Simulation summary

WRh31 (Pm-3m) by revTPSS -> atomic volume 14 Å^3/atom
Li2HfO3 (Cmmm) by HSE06 -> atomic volume 11 Å^3/atom
monoclinic cobalt platinum niobium selenide (Co2PtNb4Se12) (C2/m), (20-1) face, spin polarization neglected by r2SCAN+rVV10 -> electron work function 5.3 eV
FeCo6 (I4/mmm) by r2SCAN -> atomic volume 11 Å^3/atom
Rb2CuTaTe4 (Fddd) by r2SCAN+rVV10 -> crystal density 5.33 g/cm³, E_compound − E_competing phases 7 meV atom⁻¹, cohesive energy Ec 3.76 eV/atom
hexagonal YPt4In4 intermetallic (P6_3/mmc), (10-12) face by r2SCAN -> electron work function 3.8 eV
tetragonal Nb7SbSi8O32 (I-42m) by r2SCAN -> shear modulus G 86 GPa, Young's modulus 226 GPa
orthorhombic lanthanum molybdenum nitride (La2MoN3) (Immm) by a calculation of the electrons' pair interaction (RPA screening on LDA's bands, with Morel-Anderson retardation) -> renormalised Coulomb pseudopotential (phonon energy 25 meV) 0.13
monoclinic magnesium zirconium nitride (MgZr5N6) (C2/m) by PBEsol -> bulk modulus B0 248 GPa
monoclinic bismuth scandium oxide (BiScO4) (P2/c), (101) face by r2SCAN -> surface formation energy 1.1 J/m^2
monoclinic sodium gallium phosphide (NaGaP) (C2/m) by PBEsol -> crystal density 3.23 g/cm³, E_compound − E_competing phases -9 meV atom⁻¹
monoclinic Nb4Ca4O11N (Pm), spin polarization neglected by r2SCAN -> formation energy -2.9 eV/atom